DFT results

| compound | system | functional | remark | segregation energy relative to the equivalent site in bulk CoSi$_2$ (negative if bound), most stable site [eV] |
|---|---|---|---|---|
| C substituting for Si at the Σ5 (310)[001] symmetric tilt grain boundary in fluorite CoSi2 | 1.12 at/nm² of solute | r2SCAN meta-GGA | not checked against measurements; a lower structure may exist | -2.13 |